First-principles data

Compound	Symmetry	System	Method	Remark	Result
HfZr3VN5	I4mm, no. 107	neutral Zr monovacancy (site 2 of 3), supercell of 50 atoms	PBEsol+DMFT	not the ground state	largest local d moment surviving at long times in the paramagnet 2.418 μB; maximum equal-time d-shell moment 2.697 μB
LiLa2FeO6	R-3	Si substituting for Fe, 1 in 4	PBEsol+DMFT	not the ground state	largest local d moment surviving at long times in the paramagnet 2.782 μB; maximum equal-time d-shell moment 3.061 μB
ScFeSi(100) surface	P4/nmm, no. 129	11.7 Å slab	PBEsol+DMFT	-	largest local d moment surviving at long times in the paramagnet 0.900 μB; maximum equal-time d-shell moment 1.875 μB; quasi-particle mass in units of the bare band mass 1.527
Ag2Cr3TaS8	R-3m, no. 166	neutral S monovacancy (next to 1 Ag and 3 Cr), supercell of 28 atoms	PBEsol+DMFT	-	largest local d moment surviving at long times in the paramagnet 3.288 μB; maximum equal-time d-shell moment 3.493 μB
MgPdCuO4	Imma, no. 74	neutral Pd monovacancy, supercell of 28 atoms	PBEsol+DMFT	-	largest local d moment surviving at long times in the paramagnet 1.687 μB; maximum equal-time d-shell moment 1.760 μB
Ir5Rh4	I4/mmm, no. 139	-	PBEsol+DMFT	-	largest local d moment surviving at long times in the paramagnet 0.075 μB; maximum equal-time d-shell moment 1.288 μB; quasi-particle mass in units of the bare band mass 1.070
hollandite-type KCr4O8	-	-	PBEsol+DMFT	-	largest local d moment surviving at long times in the paramagnet 2.177 μB; maximum equal-time d-shell moment 2.522 μB
CaNiN	P42/mmc, no. 131	Cu incorporated on the Ni sublattice, site fraction 1/8	PBEsol+DMFT	-	largest local d moment surviving at long times in the paramagnet 0.612 μB; maximum equal-time d-shell moment 1.110 μB
VPd5(010) surface	Cmmm, no. 65	5.7 Å slab	PBEsol+DMFT	-	largest local d moment surviving at long times in the paramagnet 1.038 μB; maximum equal-time d-shell moment 2.119 μB; quasi-particle mass in units of the bare band mass 1.692
NiFe2Se4	C2/m	(001) surface, 15.6 Å film	PBEsol+DMFT	-	largest local d moment surviving at long times in the paramagnet 2.066 μB; maximum equal-time d-shell moment 2.494 μB
MnAu2Ag6(100) surface	C2/m, no. 12	11.7 Å slab	PBEsol+DMFT	-	largest local d moment surviving at long times in the paramagnet 3.896 μB; maximum equal-time d-shell moment 3.967 μB
YCu6O8Cl	Fm-3m, no. 225	neutral Cu monovacancy, supercell of 32 atoms	PBEsol+DMFT	-	largest local d moment surviving at long times in the paramagnet 0.612 μB; maximum equal-time d-shell moment 0.895 μB
YMnCo4	F-43m, no. 216	neutral Co-on-Y antisite defect, supercell of 24 atoms	PBEsol+DMFT	-	largest local d moment surviving at long times in the paramagnet 3.850 μB; maximum equal-time d-shell moment 3.953 μB
HfNb2TiO8	Cmm2, no. 35	-	PBEsol+DMFT	-	largest local d moment surviving at long times in the paramagnet 0.855 μB; maximum equal-time d-shell moment 1.452 μB; quasi-particle mass in units of the bare band mass 2.629
VAlO3	P21/m	(100) surface, 9.8 Å film	PBEsol+DMFT	not the ground state	largest local d moment surviving at long times in the paramagnet 1.964 μB; maximum equal-time d-shell moment 2.195 μB
L10 VRh	-	-	PBEsol+DMFT	-	largest local d moment surviving at long times in the paramagnet 0.392 μB; maximum equal-time d-shell moment 1.922 μB; quasi-particle mass in units of the bare band mass 1.371
alpha-Ge3N4	-	vanadium incorporated on the Ge sublattice (site 2 of 2), site fraction 1/12	PBEsol+DMFT	-	largest local d moment surviving at long times in the paramagnet 0.989 μB; maximum equal-time d-shell moment 1.655 μB
BaCu3O4	Cmmm, no. 65	-	PBEsol+DMFT	-	largest local d moment surviving at long times in the paramagnet 0.442 μB; maximum equal-time d-shell moment 0.905 μB
Mn5Al8	R3m, no. 160	Co incorporated on the Al sublattice (next to 8 Al and 4 Mn), site fraction 1/16	PBEsol+DMFT	-	largest local d moment surviving at long times in the paramagnet 1.046 μB; maximum equal-time d-shell moment 2.208 μB
CaNd2Ni4Ga2	C2/m, no. 12	-	PBEsol+DMFT	-	largest local d moment surviving at long times in the paramagnet 0.055 μB; maximum equal-time d-shell moment 1.001 μB; quasi-particle mass in units of the bare band mass 1.174
Mn2ZnC	P63/mmc, no. 194	-	PBEsol+DMFT	-	largest local d moment surviving at long times in the paramagnet 1.711 μB; maximum equal-time d-shell moment 2.494 μB
B2 SmRh(110) surface	-	4.8 Å slab	PBEsol+DMFT	-	largest local d moment surviving at long times in the paramagnet 0.063 μB; maximum equal-time d-shell moment 1.186 μB; quasi-particle mass in units of the bare band mass 1.068
NiSiP2	P-4m2, no. 115	neutral P-on-Ni antisite defect, supercell of 32 atoms	PBEsol+DMFT	-	largest local d moment surviving at long times in the paramagnet 0.089 μB; maximum equal-time d-shell moment 1.009 μB
Ni3PtAg5	Imm2, no. 44	-	PBEsol+DMFT	-	largest local d moment surviving at long times in the paramagnet 0.476 μB; maximum equal-time d-shell moment 1.026 μB; quasi-particle mass in units of the bare band mass 2.634
Ba6RuOsN6O	R3, no. 146	-	PBEsol+DMFT	-	largest local d moment surviving at long times in the paramagnet 0.754 μB; maximum equal-time d-shell moment 1.668 μB
VCoPt2	P4/mmm	-	PBEsol+DMFT	-	largest local d moment surviving at long times in the paramagnet 0.614 μB; maximum equal-time d-shell moment 1.963 μB
La2MnRh3Sb4	C222, no. 21	Ag incorporated on the Rh sublattice (5-fold site), site fraction 1/9	PBEsol+DMFT	-	largest local d moment surviving at long times in the paramagnet 3.546 μB; maximum equal-time d-shell moment 3.685 μB
AlB2-type HfB2	P6/mmm, no. 191	Fe incorporated on the Hf sublattice, site fraction 1/8	PBEsol+DMFT	-	largest local d moment surviving at long times in the paramagnet 2.037 μB; maximum equal-time d-shell moment 2.507 μB
Ta3Ru	P4/mmm	-	PBEsol+DMFT	-	largest local d moment surviving at long times in the paramagnet 0.065 μB; maximum equal-time d-shell moment 1.506 μB; quasi-particle mass in units of the bare band mass 1.037
TiAu2	I4/mmm	-	PBEsol+DMFT	-	largest local d moment surviving at long times in the paramagnet 0.424 μB; maximum equal-time d-shell moment 1.687 μB
Rb3MoSe4	I-43m, no. 217	-	PBEsol+DMFT	-	largest local d moment surviving at long times in the paramagnet 0.875 μB; maximum equal-time d-shell moment 1.897 μB; quasi-particle mass in units of the bare band mass 1.571
TiFe2Al5	I4/mmm, no. 139	-	PBEsol+DMFT	-	largest local d moment surviving at long times in the paramagnet 1.518 μB; maximum equal-time d-shell moment 2.120 μB; quasi-particle mass in units of the bare band mass 3.606